Simulation summary

| Crystal | Space group | System | Method | Result |
|---|---|---|---|---|
| Sn3Ge2S2Se8 | P-3m1 | P dopant on a S site, 1/6 substitution | HSE06+D3(BJ) | density of states within about 0.4 eV of the Fermi level 0.129 states/eV per atom |
| Fe10Si | - | (100)-oriented film, approx. thickness 10 Å, Co instead of the outermost Fe | PBEsol | work function 4.37 eV |